{"formula": "monoclinic Gd2MoO6", "xc": "Meep, on r2SCAN+U with the gap of HSE06", "wire-grid polarisation extinction ratio for 248 nm light [dB]": 12.7, "transmittance of the wire-grid polariser at a wavelength of 248 nm [%]": 64}
{"formula": "Pt3SnBi2", "sg": "Cmcm", "case": "gap: HSE06, wavelength: 248, period: 100, width: 30, height: 150", "xc": "an index that was given by hand", "remark": "with an index that was given by hand", "wire-grid polarisation extinction ratio for 248 nm light [dB]": 22.2, "transmittance of the wire-grid polariser at a wavelength of 248 nm [%]": 45, "film n at 248 nm": 1.55, "Im(ñ) of the film at 248 nm": 2.10}
{"formula": "Mg3V4(PO4)6", "sg": "P-1", "xc": "Meep, on r2SCAN+U with the gap of HSE06", "wire-grid polarisation extinction ratio for 248 nm light [dB]": 2.8, "transmittance of the wire-grid polariser at a wavelength of 248 nm [%]": 87}
{"formula": "La2ZnSnBi3", "sg": "P-4m2", "case": "gap: HSE06, wavelength: 248, period: 100, width: 30, height: 150", "xc": "Meep, on PBEsol", "wire-grid polarisation extinction ratio for 248 nm light [dB]": 23.2, "transmittance of the wire-grid polariser at a wavelength of 248 nm [%]": 51}
{"formula": "Bi3 Mn1 Pd12", "sg": "Im-3m, no. 229", "case": "gap: HSE06, wavelength: 248, period: 100, width: 30, height: 150", "xc": "Meep, on r2SCAN", "wire-grid polarisation extinction ratio for 248 nm light [dB]": 21.9, "transmittance of the wire-grid polariser at a wavelength of 248 nm [%]": 44}
{"formula": "bcc V", "xc": "Meep, on r2SCAN", "wire-grid polarisation extinction ratio for 248 nm light [dB]": 27.5, "transmittance of the wire-grid polariser at a wavelength of 248 nm [%]": 68}
{"formula": "Ba2 Cu1 O3", "sg": "Immm, no. 71", "xc": "Meep, on r2SCAN+rVV10 with the gap of HSE06", "wire-grid polarisation extinction ratio for 248 nm light [dB]": 5.9, "transmittance of the wire-grid polariser at a wavelength of 248 nm [%]": 72}
{"formula": "Li1 O8 Ti4", "sg": "Cm, no. 8", "xc": "Meep, on r2SCAN", "wire-grid polarisation extinction ratio for 248 nm light [dB]": 37.4, "transmittance of the wire-grid polariser at a wavelength of 248 nm [%]": 44}